Simulation summary

Compound, Symmetry, Case, Theory, Remark, Result, measured
sinoite (disilicon dinitride oxide), -, "-4.5% biaxial strain in the (010) plane, other dimensions held", HSE, -, calculated lowest direct bandgap 7.601 eV, -
SnMgCuAgTe₄, #82, -2% uniaxial strain along [001], GW (G0W0@HSE06), -, calculated lowest direct bandgap 0.873 eV, -
InPS₃Se, #1, "+3% uniaxial strain along [001], other dimensions held", PBEsol+D3, -, calculated lowest direct bandgap 2.165 eV, -
rhombohedral barium titanate, -, +1.5% uniaxial strain along [11-20], DD-PBE0, -, calculated lowest direct bandgap 4.117 eV, "unstrained BaTiO3 (P4mm): smallest direct gap = 3.05 eV (298 K, optical absorption)"
zinc sulfide, #186, +0.5% uniaxial strain along [1-100], r2SCAN+D3(BJ)-ATM, -, calculated lowest direct bandgap 2.741 eV, "unstrained ZnS (zincblende, F-43m): band gap = 3.7 eV (300 K)"
wurtzite beryllium selenide, -, +1.5% shear strain between [1-100] and [11-20], evGW0@r2SCAN, -, calculated lowest direct bandgap 5.487 eV, "unstrained BeSe (zincblende, F-43m): smallest direct gap = 5.5 eV (direct gap at zone centre)"
Ta₂ScLaO₈, #5, -2% biaxial strain in the (100) plane, TASK, -, calculated lowest direct bandgap 4.874 eV, -
Pb₂GeSSe₂, #44, on the lattice of Pb2SnSSe2, GGA-PBEsol, -, calculated lowest direct bandgap 0.223 eV, -
PbMgS₂, #12, -, r2SCANh, -, calculated lowest direct bandgap 2.679 eV, -
BaYS2F, P4/mmm, -, GGA-PBEsol, -, calculated lowest direct bandgap 2.084 eV, -
CaTe, Pmmn, -, DD-RSH-CAM, -, calculated lowest direct bandgap 4.615 eV, -
ordered PbSe₀.₂₅Te₀.₇₅, #123, +3% biaxial strain in the (110) plane, HSE, -, calculated lowest direct bandgap 0.834 eV; elastic strain energy 20.20 meV/atom; mean biaxial stress (tension positive) 2.961 GPa, -
PbBaS₂, #6, on the lattice of BaSnS2, HSE, -, calculated lowest direct bandgap 1.947 eV, -
SrCaAsCl, R3m, -, HSE, -, calculated lowest direct bandgap 2.096 eV, -
Ca₂LiSbO, #123, -, GGA-PBEsol, -, calculated lowest direct bandgap 0.229 eV, -
tantalum(V) nitride, #63, +2.25% biaxial strain in the (010) plane, MS2, -, calculated lowest direct bandgap 1.521 eV, -
Sr3Ag2Mg2P4, P-3m1, -, r2SCAN+SOC, -, calculated lowest direct bandgap 0.991 eV, -
CsGeSbI₆, #149, at 4 GPa, LAK, -, calculated lowest direct bandgap 2.314 eV, -
AlGa₂B₂N₅, #44, at 6 GPa, HSE, -, calculated lowest direct bandgap 4.221 eV, -
MoMgN₂, #186, -, DFT-LDA, doubtful: the gap is so narrow that the bands may be crossed or inverted, calculated lowest direct bandgap 1.258 eV, -
ordered In₀.₂₅Al₀.₇₅Se, #186, at 1.5 GPa, DD-r2SCANH, -, calculated lowest direct bandgap 2.901 eV, -
iridarsenite (IrAs2), P21/c, -, GW (G0W0@HSE06), -, calculated lowest direct bandgap 1.831 eV, -
SnPbS₂, #59, on the lattice of PbSnSe2, revM06, -, calculated lowest direct bandgap 2.160 eV, -
lutetium niobate, #14, -, RS-DDH, -, calculated lowest direct bandgap 3.900 eV, -